Calculated properties

Formula	Space group	Functional	Result
C16H12Cl2O3	Cc	r²SCAN+rVV10	average Bader volume of C 9.5 Å3; average Bader volume of H 5.5 Å3; average Bader volume of O 16.2 Å3; average Bader volume of Cl 33.1 Å3
YAgUS₄	Imma	r²SCAN+rVV10	average Bader volume of Ag 23.6 Å3; average Bader volume of Y 14.3 Å3; average Bader volume of U 19.6 Å3; average Bader volume of S 29.7 Å3
C₄H₁₀BaN₈O₆	P1̄	r²SCAN+rVV10	average Bader volume of Ba 23.7 Å3; average Bader volume of C 6.7 Å3; average Bader volume of O 17.2 Å3; average Bader volume of N 12.6 Å3; average Bader volume of H 2.8 Å3
C₂₆H₁₂N₄S₂	P1̄	r²SCAN+rVV10	average Bader volume of C 9.9 Å3; average Bader volume of H 6.4 Å3; average Bader volume of N 22.5 Å3; average Bader volume of S 24.7 Å3
C₁₄H₁₆Cu₂I₂N₂S	P1̄	r²SCAN+rVV10	average Bader volume of N 13.2 Å3; average Bader volume of H 6.8 Å3; average Bader volume of Cu 14.5 Å3; average Bader volume of C 10.1 Å3; average Bader volume of S 19.4 Å3; average Bader volume of I 49.9 Å3
Ag3PdF7	Cm	DFT-r2SCAN	average Bader volume of Ag 18.1 Å3; average Bader volume of Pd 10.8 Å3; average Bader volume of F 12.8 Å3
C₁₄H₁₅NO₇	P2₁	r²SCAN+rVV10	average Bader volume of C 7.8 Å3; average Bader volume of H 5.3 Å3; average Bader volume of O 14.9 Å3; average Bader volume of N 14.8 Å3
La₂PdAl	P4/mmm	DFT-r2SCAN	average Bader volume of La 23.9 Å3; average Bader volume of Pd 27.3 Å3; average Bader volume of Al 29.8 Å3
Nb₅H₄	I4/m	DFT-r2SCAN	average Bader volume of Nb 16.6 Å3; average Bader volume of H 4.7 Å3
La₂PoO₂	I4/mmm	DFT-r2SCAN	average Bader volume of La 20.7 Å3; average Bader volume of Po 46.4 Å3; average Bader volume of O 14.0 Å3
CaAu₁₁Si	C2/m	DFT-r2SCAN	average Bader volume of Ca 14.2 Å3; average Bader volume of Au 19.8 Å3; average Bader volume of Si 11.8 Å3
Y3NiAl5	P-62m	DFT-r2SCAN	average Bader volume of Y 16.4 Å3; average Bader volume of Ni 23.5 Å3; average Bader volume of Al 21.5 Å3